Calculated properties

According to r2SCAN+rVV10, Rb₂AgVTe₂Se₂ [Fdd2] has a ρ_calc of 4.60 g cm⁻³, an energy above the lowest-energy combination of other phases of 73 meV/atom and an atomization energy per atom of 3.36 eV/atom.
According to r²SCAN, TiVN2 [R-3m] has a ρ_calc of 5.68 g cm⁻³, an energy above the lowest-energy combination of other phases of 27 meV/atom, an atomization energy per atom of 6.36 eV/atom and a density of states at the Fermi level of 0.12 per eV per atom.
At the r²SCAN level, K₆Li₄Ba₅Mg₅H₃₀ [P1] shows a ρ_calc of 2.60 g cm⁻³ and an atomization energy per atom of 2.44 eV/atom.
At the r²SCAN level, V₂Sb [I4/mmm] shows a ρ_calc of 6.77 g cm⁻³, an energy above the lowest-energy combination of other phases of -6 meV/atom, an atomization energy per atom of 4.22 eV/atom and a density of states at the Fermi level of 0.38 per eV per atom.
At the r²SCAN level, Ni₇Pt₄ [P1̄] shows a ρ_calc of 14.30 g cm⁻³, an energy above the lowest-energy combination of other phases of 31 meV/atom, an atomization energy per atom of 5.10 eV/atom and a density of states at the Fermi level of 0.93 per eV per atom.
According to r²SCAN, Cu₂HgSiTe₂S₂ [C2] has a ρ_calc of 6.02 g cm⁻³, an energy above the lowest-energy combination of other phases of 77 meV/atom and an atomization energy per atom of 3.20 eV/atom.
At the r²SCAN level, NaLuCl₄ [Pbcn] shows a ρ_calc of 3.37 g cm⁻³, an energy above the lowest-energy combination of other phases of 6 meV/atom and an atomization energy per atom of 4.18 eV/atom.
According to r2SCAN+rVV10, Cs₆Ag₃BiTa₂Te₁₂ [C2/c] has a ρ_calc of 5.56 g cm⁻³, an energy above the lowest-energy combination of other phases of 54 meV/atom and an atomization energy per atom of 3.35 eV/atom.
At the r²SCAN level, CsNa₃LiCa₂Lu₉O₁₈ [Cm] shows a ρ_calc of 6.88 g cm⁻³, an energy above the lowest-energy combination of other phases of 42 meV/atom and an atomization energy per atom of 6.20 eV/atom.
According to r2SCAN0, CdPd7BrF15 [P1] has a ρ_calc of 6.39 g cm⁻³ and an energy above the lowest-energy combination of other phases of 58 meV/atom.
According to r2SCAN+U, PbCu6O8 [Fm-3m] has a ρ_calc of 5.99 g cm⁻³ and an energy above the lowest-energy combination of other phases of 22 meV/atom. In experiments on PbCu6O8 (Fm-3m), the density is 6.1 g/cm³ (murdochite, calculated from unit cell, X-ray).
According to r2SCAN+rVV10, Ta₃W₂Sn [P4/nmm] has a ρ_calc of 15.88 g cm⁻³, an atomization energy per atom of 7.55 eV/atom and a density of states at the Fermi level of 0.652 per eV per atom.
According to r2SCAN+rVV10, 1T-nickel ditelluride has a ρ_calc of 7.68 g cm⁻³, an energy above the lowest-energy combination of other phases of -22 meV/atom, an atomization energy per atom of 3.55 eV/atom and a density of states at the Fermi level of 0.52 per eV per atom. In experiments on it, the density is 7.575 g/cm³ (melonite, X-ray density).
According to r²SCAN, GdAsO₃ [Pnma] has a ρ_calc of 6.48 g cm⁻³, an energy above the lowest-energy combination of other phases of 67 meV/atom and an atomization energy per atom of 5.61 eV/atom.
According to r²SCAN, Cu₃Nb₄O₁₁ [R3̄c] has a ρ_calc of 5.79 g cm⁻³, an energy above the lowest-energy combination of other phases of 108 meV/atom, an atomization energy per atom of 6.04 eV/atom and a density of states at the Fermi level of 0.22 per eV per atom.
According to r2SCAN+rVV10, Mg₄Re₂Te₃O₂₀ [P3̄] has a ρ_calc of 5.52 g cm⁻³ and an atomization energy per atom of 4.83 eV/atom.